Simulation summary

Q: What does r²SCAN give for ZrSeTe [I212121, No. 24]?
A: The strong-absorption onset (α = 10 μm⁻¹) is 1.935 eV, the optical reflectance for 589 nm light is 30.07 %, the real part of the complex refractive index at 589 nm is 3.348, the absorption index k at 589 nm is 0.497, the real part of the complex refractive index at 193 nm is 1.533 and the absorption index k at 193 nm is 1.149.

Q: What does GGA-PBEsol give for InKS2 [Pccn, No. 56] (in the AgInS2 lattice) (remark: doubtful: a control may not isolate what it is meant to, or may not be quite as described)?
A: The strong-absorption onset (α = 10 μm⁻¹) is 3.058 eV, the optical reflectance for 589 nm light is 21.81 %, the real part of the complex refractive index at 589 nm is 2.752, the absorption index k at 589 nm is 0.050, the real part of the complex refractive index at 193 nm is 1.879 and the absorption index k at 193 nm is 1.820.

Q: What does DD-RSH-CAM give for Ga3Y5N8 [C222, No. 21]?
A: The strong-absorption onset (α = 10 μm⁻¹) is 3.084 eV, the optical reflectance for 589 nm light is 24.59 %, the real part of the complex refractive index at 589 nm is 2.968, the absorption index k at 589 nm is 0.002, the real part of the complex refractive index at 193 nm is 2.457 and the absorption index k at 193 nm is 1.391.

Task: estimate the TM result for RuLa2LiO6 [P21/c, No. 14].
Answer: strong-absorption onset (α = 10 μm⁻¹) 2.004 eV, optical reflectance for 589 nm light 31.42 %, real part of the complex refractive index at 589 nm 3.359, absorption index k at 589 nm 0.768, real part of the complex refractive index at 193 nm 2.290 and absorption index k at 193 nm 1.337

Task: estimate the PBE0 result for Pb5GeO8 [P-1, No. 2].
Answer: strong-absorption onset (α = 10 μm⁻¹) 4.226 eV, optical reflectance for 589 nm light 15.98 %, real part of the complex refractive index at 589 nm 2.332, absorption index k at 589 nm 0.000, real part of the complex refractive index at 193 nm 2.152 and absorption index k at 193 nm 1.586

Task: estimate the GW (G0W0@HSE06) result for Bi2Ca5O2 [P4/mmm, No. 123] (ε_biax = +1.2% in the (001) plane).
Answer: strong-absorption onset (α = 10 μm⁻¹) 2.670 eV, optical reflectance for 589 nm light 24.07 %, real part of the complex refractive index at 589 nm 2.926, absorption index k at 589 nm 0.007, real part of the complex refractive index at 193 nm 1.380 and absorption index k at 193 nm 2.228

Task: estimate the r²SCAN result for Ruddlesden-Popper Ba2ZrO4 [I4/mmm] (+3% uniaxial strain along [001]).
Answer: strong-absorption onset (α = 10 μm⁻¹) 4.619 eV, optical reflectance for 589 nm light 12.69 %, real part of the complex refractive index at 589 nm 2.107, absorption index k at 589 nm 0.000, real part of the complex refractive index at 193 nm 2.326 and absorption index k at 193 nm 1.030

Q: What does r²SCANh give for TiCa2GeO6 [I4/m, No. 87]?
A: The strong-absorption onset (α = 10 μm⁻¹) is 4.866 eV, the optical reflectance for 589 nm light is 13.03 %, the real part of the complex refractive index at 589 nm is 2.130, the absorption index k at 589 nm is 0.000, the real part of the complex refractive index at 193 nm is 1.899 and the absorption index k at 193 nm is 0.570.

Q: What does r²SCAN+D3(BJ) give for BiAsSb2S3Te3 [Pm, No. 6] (in the ScBiSb2S3Te3 lattice) (remark: doubtful)?
A: The strong-absorption onset (α = 10 μm⁻¹) is 1.137 eV.

Task: estimate the TASK result for Al2SSeTe [P1, No. 1] (P1-ordered, unlike-pair fraction 62%).
Answer: strong-absorption onset (α = 10 μm⁻¹) 4.492 eV, optical reflectance for 589 nm light 15.23 %, real part of the complex refractive index at 589 nm 2.280, absorption index k at 589 nm 0.000, real part of the complex refractive index at 193 nm 2.590 and absorption index k at 193 nm 1.637

Q: What does r²SCAN give for SrTiO3 (strontium titanate) [Imma, No. 74]?
A: The strong-absorption onset (α = 10 μm⁻¹) is 3.061 eV, the real part of the complex refractive index at 589 nm is 2.547, the absorption index k at 589 nm is 0.000 and the real part of the complex refractive index at 193 nm is 1.633.
In the lab, SrTiO3 (cubic, Pm-3m) shows a refractive index of 2.41 (298 K).

Q: What does r²SCAN+rVV10 give for PbSiO3 (lead metasilicate) [Pmmn, No. 59]?
A: The strong-absorption onset (α = 10 μm⁻¹) is 4.353 eV, the optical reflectance for 589 nm light is 13.45 %, the real part of the complex refractive index at 589 nm is 2.158, the absorption index k at 589 nm is 0.000, the real part of the complex refractive index at 193 nm is 2.143 and the absorption index k at 193 nm is 0.986.
Experimentally, PbSiO3 (monoclinic) has a refractive index of 1.961 (at 589 nm, single value).

Q: What does r²SCAN+D3(BJ) give for Sb4S2Se3Te [Pm, No. 6] (in the In4S2Se3Te lattice)?
A: The strong-absorption onset (α = 10 μm⁻¹) is 1.229 eV, the optical reflectance for 589 nm light is 56.71 %, the real part of the complex refractive index at 589 nm is 5.319, the absorption index k at 589 nm is 3.037, the real part of the complex refractive index at 193 nm is 0.972 and the absorption index k at 193 nm is 1.827.

Q: What does GGA-PBEsol give for YNaK2Cl6 [R-3, No. 148] (ε_biax = -3% in the (0001) plane)?
A: The strong-absorption onset (α = 10 μm⁻¹) is 5.444 eV, the optical reflectance for 589 nm light is 7.912 %, the real part of the complex refractive index at 589 nm is 1.783, the absorption index k at 589 nm is 0.000, the real part of the complex refractive index at 193 nm is 1.540 and the absorption index k at 193 nm is 0.502.

Task: estimate the mBJ result for AgInTe2 (silver indium telluride) [Pna21, No. 33].
Answer: strong-absorption onset (α = 10 μm⁻¹) 2.032 eV, optical reflectance for 589 nm light 30.67 %, real part of the complex refractive index at 589 nm 3.368, absorption index k at 589 nm 0.594, real part of the complex refractive index at 193 nm 1.387 and absorption index k at 193 nm 1.956
As measured, AgInTe2 (chalcopyrite, I-42d) has a refractive index of 3.4.

Q: What does r²SCAN give for perovskite yttrium scandate (uniaxially strained by +0.5% along [100])?
A: The strong-absorption onset (α = 10 μm⁻¹) is 5.423 eV, the optical reflectance for 589 nm light is 12.91 %, the real part of the complex refractive index at 589 nm is 2.122, the absorption index k at 589 nm is 0.000, the real part of the complex refractive index at 193 nm is 2.843 and the absorption index k at 193 nm is 0.993.